Simulation summary

α-quartz GeO2 (space group P3121), N on O's site next to interstitial H, charge +1, C1 symmetry, local vibrational mode: the 2nd highest of 3, a bend or wag of H across its bond to N
functional: DFT-r2SCAN
proportion of the vibrational mode's kinetic energy localised on the hydrogen of the defect: 0.85
proportion of the vibrational mode's kinetic energy localised on the nitrogen of the defect: 0.14
vibration angle of the defect's H atom with respect to the c-axis: 53 °

zinc-blende indium(III) phosphide, Be_In–Se_P pair, charge 0, C3v symmetry, local vibrational mode: the 4th highest of 4, 2-fold degenerate, in a phonon gap
functional: DFT-r2SCAN
largest single-atom fractional contribution to the mode kinetic energy among the 3 P neighbors 2.23 Å away from the Be of the defect: 0.23
fraction of the mode's kinetic energy on a P atom 2.23 Å from the defect's Be atom (2nd largest fraction among 3 such atoms): 0.21
mode KE fraction on one P at 2.23 Å from defect Be (3rd highest of 3 values): 0.17
proportion of the vibrational mode's kinetic energy localised on the beryllium of the defect: 0.13

bixbyite In2O3 (space group Ia-3), Al on In's site next to Si on In's site, charge +1, C1 symmetry, local vibrational mode: the 6th highest of 8 found about its light atoms, mainly a stretch of O-Al
functional: DFT-r2SCAN
remark: the structure may be metastable in r2SCAN; the defect has a further local mode, which wasn't calculated; may lie within the host's longitudinal optical band
modal KE fraction (O neighbour, 1.85 Å from defect Al): 0.58
proportion of the vibrational mode's kinetic energy localised on the aluminum of the defect: 0.10
modal KE fraction (O neighbour, 1.84 Å from defect Al): 0.08
modal KE fraction (O neighbour, 1.96 Å from defect Al): 0.07

zinc-blende ZnTe, N_Te–V_Te pair, charge +1, Cs symmetry, local vibrational mode: the 5th highest of 6 found about its light atoms, mostly of atoms other than the defect's N, in a phonon gap
functional: DFT-r2SCAN
remark: the structure may be metastable in r2SCAN; further local modes may be missing
proportion of the vibrational mode's kinetic energy localised on the nitrogen of the defect: 0.03

diamond-cubic germanium, C_Ge–Si_Ge pair, at the measured lattice, charge 0, C3v symmetry, local vibrational mode: the 4th highest of 4
functional: DFT-r2SCAN
fraction of the mode's kinetic energy on a Ge atom 2.13 Å from the defect's C atom (smaller fraction of 2 such atoms): 0.03
fraction of the mode's kinetic energy on a Ge atom 2.14 Å from the defect's C atom: 0.03
angular deviation from ⟨111⟩ of the motion of the silicon atom in the defect: 0 °

polar orthorhombic hafnium dioxide (space group Pca21, No. 29), N_O–Zr_Hf pair, charge +3, at a 3-fold site of O, C1 symmetry, local vibrational mode: the highest of 2, mainly a stretch of O-N
functional: DFT-r2SCAN
proportion of the vibrational mode's kinetic energy localised on the nitrogen of the defect: 0.62
modal KE fraction (O neighbour, 1.45 Å from defect N): 0.27
modal KE fraction (O neighbour, 1.46 Å from defect N): 0.09

θ-aluminium oxide, N_O–Si_Al pair, charge 0, at a 4-fold site of O, Cs symmetry, local vibrational mode: the only one, shared by the defect's N and Si
functional: DFT-r2SCAN
proportion of the vibrational mode's kinetic energy localised on the nitrogen of the defect: 0.62
proportion of the vibrational mode's kinetic energy localised on the silicon of the defect: 0.22

wurtzite aluminum nitride, B_Al–Ga_Al pair, charge +1, C1 symmetry, local vibrational mode: the highest of 2
functional: DFT-r2SCAN
proportion of the vibrational mode's kinetic energy localised on the boron of the defect: 0.60
modal KE fraction (N neighbour, 1.52 Å from defect B): 0.17
KE(N)/KE(mode) for N at 1.53 Å from defect B (higher ratio of 2 such atoms): 0.05
kinetic energy distribution (KED) fraction for the more weakly contributing of 2 N atoms located 1.53 Å from the defect B: 0.04
vibration angle of the defect's B atom with respect to the c-axis: 66 °

4H-SiC (space group P63mc), P on Si's site next to Ti on Si's site, 4H polytype, charge 0, C1 symmetry, local vibrational mode: the only one, mostly of atoms other than the defect's P, in a phonon gap
functional: DFT-r2SCAN
fraction of the mode's kinetic energy on a C atom 1.76 Å from the defect's P atom: 0.63
fraction of the mode's kinetic energy on a nearby Ti atom: 0.05
fraction of the mode's kinetic energy on a C atom 1.82 Å from the defect's P atom: 0.03

alpha-gallium(III) nitride, B_Ga–Ca_Ga pair, charge 0, Cs symmetry, local vibrational mode: the 9th highest of 9, in a phonon gap
functional: DFT-r2SCAN
KE(N)/KE(mode) for N at 1.54 Å from defect B (higher ratio of 2 such atoms): 0.29
kinetic energy distribution (KED) fraction for the more weakly contributing of 2 N atoms located 1.54 Å from the defect B: 0.28
proportion of the vibrational mode's kinetic energy localised on the boron of the defect: 0.19
modal KE fraction (N neighbour, 1.44 Å from defect B): 0.06

hexagonal lanthanum(III) oxide, Al_La–V_La pair, charge -3, C1 but nearly Cs symmetry, local vibrational mode: the 3rd highest of 4
functional: DFT-r2SCAN
proportion of the vibrational mode's kinetic energy localised on the aluminum of the defect: 0.41
modal KE fraction (O neighbour, 1.81 Å from defect Al): 0.38
modal KE fraction (O neighbour, 1.82 Å from defect Al): 0.11
vibration angle of the defect's Al atom with respect to the c-axis: 78 °

2H-tungsten diselenide, V_W–H_i pair, 2H polytype, at the measured lattice, charge -2, Cs but nearly C2v symmetry, local vibrational mode: the highest of 3
functional: DFT-r2SCAN
proportion of the vibrational mode's kinetic energy localised on the hydrogen of the defect: 0.99
vibration angle of the defect's H atom with respect to the c-axis: 90 °

C (space group Fd-3m), interstitial C next to interstitial C, charge -1, C1 symmetry, local vibrational mode: the 2nd highest of 9 found about its light atoms
functional: DFT-r2SCAN
fraction of the mode's kinetic energy on one C atom 1.28 Å from the defect C atom: 0.47
fraction of the mode's kinetic energy on one C atom 1.43 Å from the defect C atom: 0.25
mode kinetic-energy fraction on the defect's C with the smaller nearest C-C separation: 0.12
fraction of the mode's kinetic energy on one C atom 1.36 Å from the defect C atom: 0.04

zinc-blende Si0.5Ge0.5, P_Ge–O_i pair, an ordered alloy, charge +1, Cs symmetry, local vibrational mode: the 6th highest of 7, in a phonon gap
functional: DFT-r2SCAN
proportion of the vibrational mode's kinetic energy localised on the phosphorus of the defect: 0.21
normalized kinetic energy distribution (KED) weight of the Ge atom contributing most to the mode out of 4 nearby: 0.10
squared amplitude of the normalised mass-weighted eigenvector on a nearby Ge atom (2nd largest value among 4 such atoms): 0.10
fraction of the mode's kinetic energy on a Si atom 1.60 Å from the defect's O atom: 0.08
fraction of the mode's kinetic energy on a Si atom 2.29 Å from the defect's P atom: 0.08
fraction of the mode's kinetic energy on a Ge atom 1.80 Å from the defect's O atom: 0.07

cassiterite (stannic oxide), point defect Si_Sn, charge 0, D2h symmetry, local vibrational mode: the 3rd highest of 3, in a phonon gap
functional: DFT-r2SCAN
remark: may lie within the host's longitudinal optical band
mode kinetic energy fraction on the 4th largest contributor of the 4 O neighbours 1.85 Å from the defect's Si: 0.04
vibration angle of the defect's Si atom with respect to the c-axis: 89 °

monoclinic zirconium oxide, Ge_Zr–O_i pair, charge +2, at a 3-fold site of O, C1 symmetry, local vibrational mode: the 2nd highest of 2, mainly a stretch of O-O
functional: DFT-r2SCAN
remark: may lie within the host's longitudinal optical band
mode kinetic-energy fraction on the defect's O with the larger nearest O-O separation: 0.50
fractional contribution to the kinetic energy of the mode from one oxygen atom located 1.49 Å from the defect oxygen: 0.48

cubic boron arsenide, C_As–V_B pair, charge 0, C3v symmetry, local vibrational mode: the 2nd highest of 5, mostly of atoms other than the defect's C, 2-fold degenerate, in a phonon gap
functional: DFT-r2SCAN
remark: another spin is lower in r2SCAN; less sure, as it changed much with one k-point
fraction of the mode's kinetic energy on a nearby B atom (4th largest contribution among 5 such atoms): 0.06
fraction of the mode's kinetic energy on a nearby B atom (5th largest contribution among 5 such atoms): 0.05

cubic yttrium(III) oxide, Si_Y–Si_Y pair, charge +2, C1 symmetry, local vibrational mode: the 3rd highest of 8
functional: DFT-r2SCAN
modal KE fraction (O neighbour, 1.68 Å from defect Si): 0.49
proportion of the vibrational mode's kinetic energy carried by the other atom of the defect's Si pair: 0.25
modal KE fraction (O neighbour, 1.69 Å from defect Si): 0.12
fractional contribution of one of the defect's two silicon atoms to the kinetic energy of the mode: 0.06
angle between ⟨111⟩ and the displacement of the other of the two Si atoms in the defect: 15 °

2H-molybdenum(IV) sulfide, Ta_Mo–H_i pair, 2H polytype, at the measured lattice, charge 0, C2v symmetry, local vibrational mode: the 2nd highest of 4
functional: DFT-r2SCAN
proportion of the vibrational mode's kinetic energy localised on the hydrogen of the defect: 0.99
vibration angle of the defect's H atom with respect to the c-axis: 90 °

zinc-blende GaP (space group F-43m), O on P's site next to Si on Ga's site, charge 0, Cs symmetry, local vibrational mode: the 5th highest of 6, in a phonon gap
functional: DFT-r2SCAN
fraction of the mode's kinetic energy on a P atom 2.38 Å from the defect's Si atom: 0.02

cubic boron nitride (BN) (space group F-43m, No. 216), S_N–H_i pair, charge 0, C3v symmetry, local vibrational mode: the highest of 2, mainly a stretch of B-H
functional: DFT-r2SCAN
proportion of the vibrational mode's kinetic energy localised on the hydrogen of the defect: 0.95
fraction of the mode's kinetic energy on a B atom 1.14 Å from the defect's H atom: 0.04
angular deviation from ⟨111⟩ of the motion of the hydrogen atom in the defect: 0 °

wurtzite ZnO (space group P63mc), Ag on Zn's site next to interstitial Li, charge 0, Cs symmetry, local vibrational mode: the highest of 6
functional: DFT-r2SCAN
proportion of the vibrational mode's kinetic energy localised on the lithium of the defect: 0.72
modal KE fraction (O neighbour, 1.82 Å from defect Li): 0.14
modal KE fraction (O neighbour, 1.83 Å from defect Li): 0.12
vibration angle of the defect's Li atom with respect to the c-axis: 90 °

CuAu-type In0.5Ga0.5As, Si_In–Zn_Ga pair, In and Ga in alternate (001) planes (the real alloy is mostly random), charge 0, C1 symmetry, local vibrational mode: the 3rd highest of 3
functional: DFT-r2SCAN
proportion of the vibrational mode's kinetic energy localised on the silicon of the defect: 0.82
KE(As)/KE(mode) for As at 2.43 Å from defect Si (higher ratio of 2 such atoms): 0.09
kinetic energy distribution (KED) fraction for the more weakly contributing of 2 As atoms located 2.43 Å from the defect Si: 0.05
vibration angle of the defect's Si atom with respect to the c-axis: 57 °